First-principles data

- AlCsSiO4 in P1: SevenNet-l3i5 (machine-learned potential) modulus of rigidity (Hill average) 28.82 GPa, isotropic Young's modulus in the Voigt–Reuss–Hill (VRH) scheme 71.92 GPa, highest zone-center phonon frequency of the computed cell 1139 1/cm, ΔE relative to the Pna21 configuration 55.28 meV/atom, Poisson's ratio νH in the Hill approximation 0.248, polycrystalline longitudinal elastic wave velocity vl 4.935 km/s
- GeHfO3 in Pm-3m: SevenNet-l3i5 (machine-learned potential) modulus of rigidity (Hill average) 66.97 GPa, isotropic Young's modulus in the Voigt–Reuss–Hill (VRH) scheme 177.7 GPa, elastic stiffness constant C11 338.0 GPa, elastic stiffness constant C12 87.64 GPa, elastic stiffness constant C44 42.86 GPa, Poisson's ratio νH in the Hill approximation 0.327